DFT results

Q: What does rev-vdW-DF2 give for Zr substituting for one Ru atom at a depth of 4.4 Å in Ru(10-11)?
A: The height of Zr relative to the top atomic plane of the clean surface is -4.33 Å, the distance of Zr from the ideal lattice position is 0.04 Å, the d_min(Zr–Ru) is 2.70 Å, the Bader effective charge of Zr is 1.42 e and the maximum atomic displacement d_max in the host is 0.12 Å.